CaScPd6 (P4/mmm) | r²SCAN | bulk modulus B: 127 GPa
Tl2CuPu3O12 (C2/m) | r²SCAN | valence-band separation E_v1 − E_v2 within the VBM spin channel: 0.31 eV
PdPtAu2 (R3m) | r²SCAN | imaginary part of the interband dielectric function at 0.5 eV: 54 | imaginary part of the interband dielectric function at 0.75 eV: 43 | imaginary part of the interband dielectric function at 1 eV: 34 | imaginary part of the interband dielectric function at 1.25 eV: 29 | imaginary part of the interband dielectric function at 1.5 eV: 24 | imaginary part of the interband dielectric function at 2 eV: 20
Hf6RuAl2 (P-62m) | r²SCAN | CIELAB lightness: 75 | CIELAB red-green coordinate a*: -1 | color parameter b*: -2 | C* value in CIELAB color space: 2
C7H5ClN2O2 (P-1) | r2SCAN+rVV10 | bulk modulus B: 12 GPa
Ni15Ge4Si (P4/mmm) | r²SCAN | formation energy per atom: -0.28 eV/atom
Sr2Ag2NiO2Se2 (I4/mmm) | r2SCAN shifted to the HSE06 gap | n(0): 2.55 | high-frequency dielectric constant: 6.51 | n at 589 nm: 2.85 | Δn (long-wavelength limit): 0.304 | birefringence at 589 nm: 0.781 | direct-transition absorption onset at α = 1 × 10⁴ cm⁻¹: 1.81 eV
PdMo6Te6 (C2) | r2SCAN+rVV10 | Pd-site V_zz: -2.23 ×10²¹ V/m² | electric field gradient asymmetry η at the palladium nucleus: 0.07 | absolute value of the nuclear quadrupole coupling constant of palladium: 35.6 MHz | highest nuclear quadrupole resonance frequency of palladium: 10.7 MHz
SrMgZn (P4/nmm) | r²SCAN | mean Bader atomic volume of strontium: 24.1 Å3 | mean Bader atomic volume of magnesium: 11.9 Å3 | mean Bader atomic volume of zinc: 48.2 Å3
CrTe2 (Cmce) | r2SCAN+rVV10 | partial DOS of Cr 3d states at E_F per eV and Cr atom: 0.34 | partial DOS of Te 5s states at E_F per eV and Te atom: 0.013 | partial DOS of Te 5p states at E_F per eV and Te atom: 0.46
PuNb2O8 (C2/m) | r2SCAN shifted to the HSE06 gap | n_b(589 nm): 2.16 | index of refraction at 49° to the a-axis for a wavelength of 589 nm: 2.20 | n(589 nm) at 36° from c: 2.39
Fr2LiYbCl6 (Fm-3m) | r2SCAN+rVV10 | energy above the convex hull: 0.0 meV per atom | density: 4.94 g/cm³ | formation energy with SOC: -2.406 eV/atom
FeNi2PdN (P4/mmm) | r²SCAN | mean atomic volume: 11.0 Å^3/atom
BaIr2Sn2 (P4/nmm) | r²SCAN | width of the energy range where the principal components of Re ε differ in sign: 0.00 eV | mean imaginary part of the interband dielectric function from 800 to 2500 nm: 39
Ba3Ta2S8 (P2/m) | r2SCAN+rVV10 | elastic tensor component C11: 68.9 GPa | elastic tensor component C12: 25.2 GPa | elastic tensor component C13: 39.6 GPa | elastic tensor component C22: 88.7 GPa | elastic tensor component C23: 29.2 GPa | elastic tensor component C33: 88.8 GPa
FeNi4Pt7 (P-1) | r²SCAN | on-site magnetic moment m_Fe: 3.40 Bohr magnetons